First-principles data

With r²SCAN-L, we obtain for NbO8V3 [No. 12] a DOS near EF (about ±0.4 eV) of 0.356 states/eV per atom, a spin polarisation of the electronic states near the Fermi level of 67.96 % and a largest on-site spin moment of 2.052 Bohr magnetons.
With DFT (PBEsol), we obtain for Co2IrSc4 [No. 166] a DOS near EF (about ±0.4 eV) of 0.617 states/eV per atom.
Calculations on neutral indium on the silver site (site 3 of 4) in Ag9In2Zn [No. 123] (24-site supercell) with HSE03 yield a DOS near EF (about ±0.4 eV) of 0.245 states/eV per atom.
Calculations on neutral arsenic on the silver site in AgAs4Ca2Pd3 [No. 115] (40-site supercell) with r²SCAN+D3(BJ)-ATM+SOC yield a DOS near EF (about ±0.4 eV) of 0.347 states/eV per atom.
With DFT (PBEsol), we obtain for carbon-site phosphorus (site 2 of 3) in C3Hf4N4Zr3 [No. 8] (1 out of 9) a DOS near EF (about ±0.4 eV) of 0.255 states/eV per atom.
Calculations on a sheet of HfNb2Se6 with DFT (PBEsol) yield a DOS near EF (about ±0.4 eV) of 0.494 states/eV per atom.
With DFT-LDA, we obtain for Ti3InS6 [P-3m1] a DOS near EF (about ±0.4 eV) of 0.410 states/eV per atom.
Calculations on Zr4C2TeSe [P-6m2] with HISS yield a DOS near EF (about ±0.4 eV) of 0.187 states/eV per atom.
Calculations on a neutral Mo vacancy (site 7 of 8) in Ta3WMo8 [P1] (24-atom cell) with r²SCAN+SOC yield a DOS near EF (about ±0.4 eV) of 0.613 states/eV per atom.
Calculations on silicon-site tin in LaRhScSi2 [No. 119] (1 out of 10) with r²SCAN+SOC yield a DOS near EF (about ±0.4 eV) of 0.406 states/eV per atom.
With DFT (r2SCAN), we obtain for Nb2MoSiGe [Pmc21] a DOS near EF (about ±0.4 eV) of 0.589 states/eV per atom, a VRH shear modulus G of 116.5 GPa, a Young's modulus E in the Hill approximation of 294.1 GPa, a mixing energy relative to Nb2MoSi2 and Nb2MoGe2 in the P4/mbm structure of 1.015 meV atom⁻¹, a Poisson's ratio (Hill) of 0.262 and a polycrystalline longitudinal sound velocity of 6.695 km s⁻¹.
Calculations on indium-site thallium in AlInLa [No. 62] (25% Tl substitution) with r²SCAN+SOC yield a DOS near EF (about ±0.4 eV) of 0.632 states/eV per atom.